The (320) surface of Mg2TeS in Pna2_1 was studied in r²SCAN+rVV10, where its surface energy σ equals 0.55 J m-2. Within r2SCAN, the (20-3) surface of In5S7 in C2/m (remark: perhaps lowered by a distortion) is found to have a surface energy σ of 0.21 J m-2. The (0001) surface of Rh3Sn2Bi in P-62m was studied in r2SCAN, where its surface energy σ equals 1.21 J m-2. The (02-21) surface of Mn3FeSi4 in R3 was studied in r2SCAN, where its surface energy σ equals 2.04 J m-2. Within r²SCAN+rVV10, the (10-1) surface of AgC2N3 in P21/m is found to have a surface energy σ of 0.19 J m-2. The (023) surface of Sc4SbS2 in Cmcm was studied in r2SCAN, where its surface energy σ equals 1.03 J m-2. Within PBEsol, the (131) surface of MoScBC in Cmcm is found to have a surface energy σ of 2.27 J m-2. The (01-15) surface of NbBa2TlO6 in R-3 was studied in r2SCAN, where its surface energy σ equals 1.00 J m-2.